Simulation summary

Compound & Space group & Method & K$_{0}$ [GPa] \\
\hline
Ba4GaSn3 & Pmm2 & r2SCAN+rVV10 & 31 \\
orthorhombic Sc$_{4}$MgIn$_{3}$ & Pmma & r2SCAN+rVV10 & 70 \\